First-principles data

## reaction Ir(C2H4)2(acac)* → Ir(C2H4)(acac)* + C2H4* on Ir(111) precovered with 2.5 acac per nm², 1.61 nm² cell, acac: acetylacetonate
optB88-vdW//rev-vdW-DF2 results
remark: the same calculation in rev-vdW-DF2 missed its lab check on clean surfaces' barriers; the barrier may be far too high, as the path may not begin at the reactant's lowest pose
activation barrier from the adsorbed reactant: 1.64 eV
energy of the transition state relative to the gas-phase reactant: 0.47 eV

## elementary step CH2CHCH(CH2)O* + * → CH2CHCHCH2* + O* on Rh(100)
r²SCAN+rVV10//rev-vdW-DF2 results
remark: the same calculation in rev-vdW-DF2 missed its lab check
activation barrier from the adsorbed reactant: 0.73 eV

## CH3CH2I* → CH3CHI* + H* step on an Ru(0001) slab with 1.9 chd per nm² already adsorbed, 1.59 nm² cell, chd: 1,3-cyclohexadiene
rev-vdW-DF2 results
remark: this method missed its lab check on clean surfaces' barriers; only an estimate, as no saddle converged; further bonds break past the saddle; the top lies below the separated reactants or products
activation barrier from the adsorbed reactant: 0.64 eV

## reaction Mo(CH2CHCH2)Cp(CO)2* → Mo(CH2CHCH2)Cp(CO)* + CO* on Mo(321) precovered with 10.8 O per nm², surface cell area 1.67 nm²
optB88-vdW//rev-vdW-DF2 results
remark: the same calculation in rev-vdW-DF2 missed its lab check on clean surfaces' barriers; an adsorbed state may be short-lived; it may split as it lands; the barrier may be far too high, as the path may not begin at the reactant's lowest pose; the saddle has no imaginary mode on a rigid slab
activation barrier from the adsorbed reactant: 1.70 eV